Crystal	Space group	Functional	Result	expt.
Ta3Nb2Si2B	Fmmm	DFT-PBE	volumetric mass density 10.87 g/cc; E_compound − E_competing phases 30 meV atom⁻¹; cohesive energy per atom 7.36 eV per atom; Fermi-level density of states 0.22 per eV per atom	-
lautite (CuAsS)	-	DFT-r2SCAN	volumetric mass density 4.90 g/cc; E_compound − E_competing phases -12 meV atom⁻¹; cohesive energy per atom 3.48 eV per atom	CuAsS (lautite, Pna21): density = 4.9 g/cm³
Ti2CaO5	No. 63	DFT-r2SCAN	volumetric mass density 3.02 g/cc; E_compound − E_competing phases 102 meV atom⁻¹; cohesive energy per atom 6.51 eV per atom	-
InNi2Dy4Ge4	No. 12	DFT-r2SCAN	volumetric mass density 9.02 g/cc; E_compound − E_competing phases -26 meV atom⁻¹; Fermi-level density of states 0.29 per eV per atom	-
NaCsAs2O6	No. 1	DFT-r2SCAN	volumetric mass density 3.55 g/cc; E_compound − E_competing phases 35 meV atom⁻¹; cohesive energy per atom 4.07 eV per atom	-
IrSc4B2As	No. 140	DFT-r2SCAN	volumetric mass density 6.16 g/cc; cohesive energy per atom 5.73 eV per atom; Fermi-level density of states 0.486 per eV per atom	-
BePO3F	No. 4	r2SCAN+rVV10	volumetric mass density 2.67 g/cc; cohesive energy per atom 5.58 eV per atom	-
MgSm2N4S	No. 129	r2SCAN+rVV10	volumetric mass density 5.02 g/cc	-
ZrOS	No. 59	DFT-PBE	volumetric mass density 3.60 g/cc; E_compound − E_competing phases 156 meV atom⁻¹; cohesive energy per atom 6.48 eV per atom	ZrOS (cubic, P213): density = 4.87 g/cm³
YTlTe2	No. 166	DFT-r2SCAN	volumetric mass density 6.51 g/cc; E_compound − E_competing phases -58 meV atom⁻¹; cohesive energy per atom 3.95 eV per atom	density = 6.49 g/cm³ (α-NaFeO2 type, X-ray density)
Ca8Se7	No. 225	DFT-r2SCAN	volumetric mass density 3.51 g/cc; E_compound − E_competing phases 35 meV atom⁻¹; cohesive energy per atom 4.43 eV per atom	-
Pt3Co4Nb	No. 115	DFT-r2SCAN	volumetric mass density 14.11 g/cc; cohesive energy per atom 5.56 eV per atom; Fermi-level density of states 0.581 per eV per atom	-
Ru2LaP2	No. 139	r2SCAN+rVV10	volumetric mass density 7.62 g/cc; E_compound − E_competing phases -81 meV atom⁻¹; cohesive energy per atom 6.09 eV per atom; Fermi-level density of states 0.51 per eV per atom	-
TaInYb2O6	No. 14	DFT-r2SCAN	volumetric mass density 9.78 g/cc; E_compound − E_competing phases 99 meV atom⁻¹; cohesive energy per atom 6.09 eV per atom	-
BaGe2S5	No. 5	r2SCAN+rVV10	volumetric mass density 3.71 g/cc; cohesive energy per atom 4.19 eV per atom	BaGe2S5 (cubic, Fd-3m): density = 3.48 g/cm³
LiMn2CuP2	P4222	DFT-r2SCAN	volumetric mass density 4.41 g/cc; E_compound − E_competing phases 10 meV atom⁻¹; cohesive energy per atom 3.68 eV per atom	-
VCuKF7	No. 15	r2SCAN+U	volumetric mass density 3.13 g/cc	-
BiB2O3F3	No. 1	DFT-r2SCAN	volumetric mass density 5.36 g/cc; E_compound − E_competing phases 47 meV atom⁻¹; cohesive energy per atom 5.40 eV per atom	-
TaAcO4	No. 88	DFT-r2SCAN	volumetric mass density 8.54 g/cc; E_compound − E_competing phases 25 meV atom⁻¹; cohesive energy per atom 7.31 eV per atom	-
HfTi4P5	R-3m	DFT-r2SCAN	volumetric mass density 5.45 g/cc; E_compound − E_competing phases 34 meV atom⁻¹; cohesive energy per atom 5.51 eV per atom; Fermi-level density of states 0.62 per eV per atom	-
SrSiO2Se	No. 8	r2SCAN+rVV10	volumetric mass density 3.69 g/cc; E_compound − E_competing phases 195 meV atom⁻¹; cohesive energy per atom 5.62 eV per atom	-
MnSeO4	No. 63	r2SCAN+U	volumetric mass density 4.14 g/cc; E_compound − E_competing phases 60 meV atom⁻¹	density = 4.311 g/cm³ (α, NiSO4 type, X-ray density)
CoGeTe	No. 14	DFT-r2SCAN	volumetric mass density 7.99 g/cc; E_compound − E_competing phases 11 meV atom⁻¹; cohesive energy per atom 3.75 eV per atom	-
K5I4	No. 12	r2SCAN+rVV10	volumetric mass density 2.72 g/cc; E_compound − E_competing phases 57 meV atom⁻¹; cohesive energy per atom 2.61 eV per atom; Fermi-level density of states 0.13 per eV per atom	-